DFT results

Formula & Space group & Functional & Result \\
\hline
tetragonal CuZn2WAs4 & I-42m & r²SCAN+SOC & theoretical electronic band gap 0.00 eV \\
monoclinic Sn5SeTe4 & C2/m & PET-OMat-S (machine-learned potential) & bulk modulus K 40 GPa \\